elementary step CH3OH* + * → CH3* + OH* on Al-terminated Al3Ta(110) by RPBE//rev-vdW-DF2 (remark: a structure isn't fully relaxed; the program warned about an electronic state) -> activation energy from the adsorbed reactant 0.95 eV, energy of the activated complex relative to the reactant in the gas phase 0.66 eV
amorphous oxide with a metal composition of In:Ga:Zn = 2:2:1, O atom (neighbours Zn at 1.89 Å (which has 4 O), In at 2.05 Å (5 O), In at 2.07 Å (6 O)), defect-free, melt-quenched sample 2, broadened by 1 eV, energy scale aligned to the experimental peak of ZnO by LAK with a full core hole on r2SCAN geometries (remark: such values missed their lab check; a learned potential made the glass) -> O K-edge absorption onset at a cross section of 0.25 Mb 531.04 eV, O K-edge absorption centroid position in the 528–548 eV window 538.52 eV, O K-edge XAS peak position (1st of 5 peaks) 532.2 eV, O K-edge XAS peak position (peak 2 of 5) 534.7 eV, energy of the 3rd of 5 peaks in the O K-edge XAS spectrum 536.8 eV, position of the 4th of 5 absorption peaks at the O K edge 538.3 eV
Ge(100)-(2×1), with one OH and one H on each dimer, and every OH on the same side of the row, band of the Ge-H stretch of GeH bonded to three Ge (3 modes per cell) at the reacting site before the step O-H* + HfCl4 → O-HfCl3* + HCl, 1.3 nm² cell by rev-vdW-DF2 -> average bond length for the stretching mode 1.555 Å
gas-phase reaction Sn(Me-amd)2 → Sn(Me-amd) + Me-amd, Me-amd: N,N'-dimethylacetamidinato by r2SCAN-D4//PBE0-D3(BJ) (remark: not checked against measurements) -> bond dissociation enthalpy at 298 K 281.4 kJ mol⁻¹
cubic GaP (gallium phosphide) (F-43m, cubic), Cu interstitial at the (111) intrinsic stacking fault, net charge +1, measured from its minimum-energy bulk position on whichever side of the polar fault is lower in energy by PBEsol on rescaled r2SCAN geometries (VASP) (remark: not checked against measurements; uncertain by about 0.005 eV from the potential step across the fault) -> site energy at 0.3 Å from the fault center toward the anion face, next to 3 P and 3 Ga 0.086 eV, E_site (4.4 Å from the fault midplane toward the anion face, neighbors: 4 P) -0.015 eV
transition state for the gas-phase ligand-exchange reaction HfCl4 + SiH2Cl2 → HfHCl3 + SiHCl3, step 2 of the 2-step singlet mechanism by ωB97X-D3(BJ) -> Si–Cl separation for the bond created by the reaction 2.05 Å, Mayer bond order (MBO) of the Si–Cl bond created during the reaction 1.11
rock-salt yttrium bismuthide, r2SCAN lattice parameters and atomic positions by r2SCAN + Boltzmann transport with a constant mean free path (remark: not checked against measurements; without dispersion, so weakly bound layers or chains may lie too far apart) -> transverse orbital magnetoresistance Δρ/ρ at Bλ = 100 T nm (averaged over three axes) 1.8 %, transverse orbital magnetoresistance Δρ/ρ at Bλ = 1000 T nm (averaged over three axes) 100 %, orbital magnetoresistance with field parallel to current (average of three axes, B times mean free path = 100 T nm) 0.11 %, orbital magnetoresistance with field parallel to current (average of three axes, B times mean free path = 1000 T nm) 1.7 %
Ni/Si-terminated NiSi(010) with one Ni atom 5.0 Å below the surface replaced by Ti, axis convention b < a < c by BEEF-vdW on rescaled rev-vdW-DF2 geometries (remark: the same calculation in rev-vdW-DF2 missed its lab check on pure metals) -> substitution energy of Ti for Ni relative to solid Ti and ferromagnetic bulk Ni 1.28 eV
aqueous Ge-Si scission with HF2⁻ as the etching species (Ge(SiH3)(OH)2-SiH3 cluster for SiGe), 4 extra explicit H2O, [etchant] = 1 M, associative alternative to the lowest pathway found by ωB97M-V/SMD//B3LYP-D4 (remark: this method missed its lab check; ωB97M-V's barriers for Ge and SiGe are far above those from measured etch rates) -> ΔG‡(25 °C, largest rise from reactants or any earlier minimum) 135.4 kJ mol⁻¹
TiBr4/CoSi2(111), clean surface, Si-Co-Si trilayer termination, coverage 0.91 per nm², reacted: split into TiBr3 (on Co and Si) and Br (on Co and Si), 1 Br-Ti bond opened by vdW-DF2 (remark: not checked against measurements; other products may be lower) -> reaction energy for chemisorption from the gas, with reaction at the surface (negative = exothermic) -0.12 eV
β-Si3N4(10-10) with 0.8 HCl/nm² adsorbed on the bare surface, in-plane supercell area: 1.32 nm2 by r2SCAN+rVV10 (remark: a rebuilt layer, which a real surface needn't reach; from a provisional projection) -> mean ICOHP of the intact N–Si back bonds before modification, for surface N bonded to 1 H of the added atoms -10.63 eV, average N-Si back-bond ICOHP after surface modification (unbroken bonds, surface N with 1 added H) -8.66 eV
Mo_n (n = 3) on an α-cristobalite SiO2(101) slab with 4.9 surface Si-H bonds per nm² by r2SCAN+rVV10 (remark: this method missed its lab check; reactions weren't searched for, so a lower one may exist) -> energy of a surface-bond-breaking form relative to the ground-state intact form -3.46 eV
2H-stacked MoSe2 (P63/mmc) in which arsenic substitutes for 2.08% of the selenium atoms (impurity density 6.7×10²⁰ cm⁻³), periodically doped bulk layered solid, neutral dopants, cell held at the pristine r2SCAN+rVV10 size and shape, no spin-orbit interaction by HSE06 on r2SCAN+rVV10 geometries (remark: not checked against measurements) -> Fermi level penetration into the valence band (rigid bands of the pure host, same hole density) 0.303 eV, rigid-band DOS at EF of the host at the same p-type carrier concentration 5e+21 per eV per cm³
second transition state in the aqueous cleavage of the Si-O bond of SiF-O at a corner of the cage Si4O6, whose other corners bear H (a cluster model of SiO2) by water, 3 further explicit waters, in pure water, associative path; at this point: H transfer by ωB97M-V/SMD//B3LYP-D4 -> Wiberg bond index (WBI) for the Si-O bond to the departing group 0.64, q_IAO(central Si) 1.93 e, partial charge on the leaving oxygen from intrinsic atomic orbital analysis -1.02 e
Mo adatom on a free-standing 1H-NbS2 monolayer containing a single top-layer S vacancy by r2SCAN+rVV10 on rev-vdW-DF2 geometries (remark: this method missed its lab check; noisy, as this method makes the sheet falsely magnetic) -> E_ads at the most favorable site, referenced to the isolated atom, positive for binding 4.56 eV, energy at the top of the pass-through barrier, relative to the atom far from the sheet -2.46 eV, energy at the global minimum site vs. adatom on the pristine sheet -0.39 eV, energy at the top of the pass-through path measured from the adatom state on the pristine monolayer 1.71 eV
amorphous InGaZnO4 (cooled at 3 K/ps), Ga atom (with a share of the trapped electrons; neighbours O at 1.88, 1.90, 1.98 and 2.01 Å; nearest metal In at 2.62 Å; 4.37 Å from the defect) at interstitial H (charge -1; as a hydroxyl; nearest metals Ga at 2.2 Å, In at 2.5 Å, Zn at 2.6 Å, Ga at 2.7 Å and Ga at 2.8 Å) by HSE06 ΔSCF on r2SCAN geometries (remark: not checked against measurements; a learned potential made the glass; it may ionize in a larger cell; metals trap two of the electrons, and in HSE06 such forms are almost never as stable as charge +1; includes a lasting rearrangement of the glass; without the cell's charged background, about 0.2 eV higher per unit of positive charge) -> Ga 2p binding energy relative to the average for gallium in the defect-free film -0.23 eV